First-principles data

| compound | symmetry | method | remark | result |
|---|---|---|---|---|
| Pb3S2Se | I4/mmm | DFT-PBEsol | - | calculated smallest direct gap 0.159 eV |
| NbRb₂SeBr₃F₂ | Fmm2 | DFT-HSE06 | - | mean electron effective mass 1.88 electron masses |
| Zn₂HgS₃ | Imm2 | M06-2X | - | calculated band gap 4.72 eV |
| Sr₄N₂ClI | R3̄m | DFT-HSE06 | - | calculated band gap 2.88 eV |
| InAlAsSb | R3m | PET-OMAD-S (machine-learned potential) | - | formation energy -0.18 eV per atom |
| ZnNbI₄ | C2/m | HSE06+D3(BJ) | without LO-TO splitting | highest zone-center phonon frequency 232 cm⁻¹ |
| LuScS2BrCl | Pmm2 | optB88-vdW | - | volume 25.3 Å³ per atom |
| PbIn₂HgCl₄ | C2/m | r2SCAN+SOC | doubtful: it includes the strain energy of another functional's geometry | formation energy -0.94 eV per atom |